- C11H16N2O2S in P-1: r2SCAN+rVV10 electron density-of-states effective mass 5.9 m_0, conduction-band effective DOS at 300 K 3.6e+20 per cm³, energy separation between the two lowest conduction bands 0.02 eV, effective mass of holes 9.4 m_0, m_dh* 7.5 m_0, hole effective density of states (Nv) at 300 K 5.1e+20 per cm³
- CsDyTe4 in P4/nbm: r2SCAN+rVV10 electron density-of-states effective mass 2.4 m_0, conduction-band effective DOS at 300 K 9e+19 per cm³, energy separation between the two lowest conduction bands 0.00 eV, effective mass of holes 0.39 m_0, m_dh* 0.94 m_0, hole effective density of states (Nv) at 300 K 2.3e+19 per cm³
- aluminum nitride in R3m: DFT (r2SCAN) electron density-of-states effective mass 1.0 m_0, conduction-band effective DOS at 300 K 2.5e+19 per cm³, energy separation between the two lowest conduction bands 0.65 eV, effective mass of holes 1.7 m_0, m_dh* 2.7 m_0, hole effective density of states (Nv) at 300 K 1.1e+20 per cm³
- Cs2TlCa2Cl7 in I4/mmm: r2SCAN+rVV10 electron density-of-states effective mass 1.0 m_0, conduction-band effective DOS at 300 K 2.5e+19 per cm³, energy separation between the two lowest conduction bands 0.78 eV, effective mass of holes 4.8 m_0, m_dh* 10 m_0, hole effective density of states (Nv) at 300 K 8.2e+20 per cm³
- Ac3O4Br in Cmcm: DFT (r2SCAN) electron density-of-states effective mass 0.37 m_0, conduction-band effective DOS at 300 K 5.7e+18 per cm³, energy separation between the two lowest conduction bands 0.94 eV, effective mass of holes 3.1 m_0, m_dh* 3.9 m_0, hole effective density of states (Nv) at 300 K 1.9e+20 per cm³
- Rb2KBiF6 in Fm-3m: DFT (r2SCAN) electron density-of-states effective mass 11 m_0, conduction-band effective DOS at 300 K 8.8e+20 per cm³, energy separation between the two lowest conduction bands 0.50 eV, effective mass of holes 3.2 m_0, m_dh* 6.8 m_0, hole effective density of states (Nv) at 300 K 4.4e+20 per cm³
- Tl2MgCl3F in Immm: r2SCAN+rVV10 electron density-of-states effective mass 1.1 m_0, conduction-band effective DOS at 300 K 2.9e+19 per cm³, energy separation between the two lowest conduction bands 0.75 eV, effective mass of holes 0.67 m_0, m_dh* 1.7 m_0, hole effective density of states (Nv) at 300 K 5.5e+19 per cm³
- CaLaPH2 in Cmcm: DFT (r2SCAN) electron density-of-states effective mass 0.67 m_0, conduction-band effective DOS at 300 K 1.4e+19 per cm³, energy separation between the two lowest conduction bands 0.20 eV, effective mass of holes 0.32 m_0, m_dh* 0.44 m_0, hole effective density of states (Nv) at 300 K 7.4e+18 per cm³
- SrLaMgTaO6 in Pc: DFT (r2SCAN) electron density-of-states effective mass 2.2 m_0, conduction-band effective DOS at 300 K 8e+19 per cm³, energy separation between the two lowest conduction bands 0.13 eV, effective mass of holes 6.8 m_0, m_dh* 13 m_0, hole effective density of states (Nv) at 300 K 1.2e+21 per cm³
- PNH2F2 in P21/c: r2SCAN+rVV10 electron density-of-states effective mass 2.4 m_0, conduction-band effective DOS at 300 K 9.5e+19 per cm³, energy separation between the two lowest conduction bands 0.00 eV, effective mass of holes 2.3 m_0, m_dh* 4.0 m_0, hole effective density of states (Nv) at 300 K 2e+20 per cm³
- NaCoInF6 in P-31c: r2SCAN+U electron density-of-states effective mass 0.50 m_0, conduction-band effective DOS at 300 K 8.9e+18 per cm³, energy separation to the next conduction band of the same spin 0.44 eV, E_CBM(opposite spin) − E_CBM 0.02 eV, m_dh* 30 m_0, hole effective density of states (Nv) at 300 K 4.2e+21 per cm³
- Rb4YbI6 in R-3c: r2SCAN+rVV10 electron density-of-states effective mass 0.32 m_0, conduction-band effective DOS at 300 K 4.6e+18 per cm³, energy separation between the two lowest conduction bands 0.77 eV, energy offset between the first and second valence bands 0.00 eV